According to r2SCAN, nitrogen on the oxygen site in K$_{2}$H$_{2}$MnOF$_{5}$ in P2$_{1}$/m (1 in 4) (remark: not the ground state) has an energy of substitution of 4.37 eV.
According to SevenNet-l3i5 (machine-learned potential), nickel on the scandium site (site 2 of 2) in scandium sesquisulfide in Fddd (1 in 16) has an energy of substitution of 5.46 eV.
At the LDA level, selenium on the sulfur site (site 2 of 3) in Cr$_{5}$S$_{8}$ in C2/m (1 in 16) (remark: not the ground state; doubtful: it includes the strain energy of another functional's geometry) shows an energy of substitution of 0.62 eV.
At the MACE-MPA-0 (machine-learned potential) level, P substituting for Se (site 1 of 2) in Y4ZnSe3 in I4/mmm (1 in 12) shows an energy of substitution of 0.38 eV.
According to PET-OMat-S (machine-learned potential), Mn substituting for Pt in Pt2Si in I4/mmm (1 in 16) has an energy of substitution of 0.76 eV.
At the MACE-MPA-0+D3(BJ) (machine-learned potential) level, iridium on the palladium site (6-fold site) in Pd$_{3}$MgO$_{6}$ in Cmmm (1 in 12) shows an energy of substitution of -0.99 eV.
According to r2SCAN, iridium on the platinum site in C15 Pt$_{2}$Yb (1 in 16) has an energy of substitution of 0.62 eV.
At the r²SCAN+D3(BJ)-ATM level, sulfur on the oxygen site in AgNCO in R$\bar{3}$ (1 in 6) shows an energy of substitution of 0.66 eV.
At the LDA level, Sn substituting for Ge in HfGe2SiO8 in C2/m (1 in 4) (remark: doubtful: it includes the strain energy of another functional's geometry) shows an energy of substitution of 0.47 eV.
According to r2SCAN, rubidium on the barium site in scheelite-type barium tungstate (1 in 4) has an energy of substitution of 5.95 eV.
At the optPBE-vdW level, lithium on the copper site in a sheet of copper germanate (1 in 6) (remark: doubtful: it includes the strain energy of another functional's geometry) shows an energy of substitution of -2.47 eV.
At the r²SCAN+SOC level, hafnium on the palladium site in CoPdO$_{2}$ delafossite (1 in 7) shows an energy of substitution of -3.76 eV.